With r2SCAN+rVV10, we obtain for C12H18CdN2O6 (space group C2/c, #15) a per-atom electron population of the occupied N(2p) states of 3.3, an occupied N 2p band center relative to the valence band maximum of -4.59 eV, a per-atom electron population of the occupied H(1s) states of 0.7, an occupied H 1s band center relative to the valence band maximum of -4.71 eV, a per-atom electron population of the occupied Cd(4d) states of 10 and an occupied Cd 4d band center relative to the valence band maximum of -6.20 eV.
Calculations on W2NiIr (space group Pmmm) with r2SCAN meta-GGA yield a real dielectric function ε_1(633 nm) of 0.49 and an imaginary permittivity ε″ at 633 nm of 35.
Calculations on FeCu5Ga2 (space group P4/mmm, #123) with r2SCAN+SOC yield a magnetocrystalline anisotropy constant of 0.21 MJ/m³, a MAE of 0.13 meV per magnetic atom, an anisotropy field B_a of 1.7 T, a magnetic hardness parameter √(K/(μ₀M_s²)) of 1.68, a BH_max limit of 18 kJ/m³ and a μ₀M_spin of 0.30 T.
With r2SCAN meta-GGA, we obtain for CuAu4Al3 (space group I4/mmm, #139) (remark: metallic, and in good metals electrons carry most of the heat) a K/G of 5.92, a longitudinal sound velocity v_L of 3.79 km/s, a transverse elastic wave velocity v_t of 1.41 km/s, a Debye velocity of 1.60 km/s, a Debye temperature (Θ_D) of 190 K and a κ_L,min of 0.59 W/mK.
Calculations on Sc8Zr (space group Fmm2) with r2SCAN meta-GGA yield a smallest scandium–scandium separation d_min of 3.16 angstrom and a shortest Sc–Zr bond length of 3.18 angstrom.
With r2SCAN meta-GGA, we obtain for Y2Zn5In (space group Cmcm, #63) a resistivity–mean free path product along the worst axis of 32.8 ×10⁻¹⁶ Ω m².
With r2SCAN+rVV10 shifted to the HSE06 gap, we obtain for Mg3MnTe4 (space group Pmn2_1, #31) a refractive index n (λ → ∞) of 2.29, an ε_inf of 5.23, a 589 nm refractive index of 2.42, a long-wavelength refractive-index anisotropy of 0.018, a birefringence at 589 nm of 0.023 and a constringence of 13.
With r2SCAN meta-GGA, we obtain for SrZrPt (space group P4/nmm) a resistivity–mean free path product along the worst axis of 124 ×10⁻¹⁶ Ω m².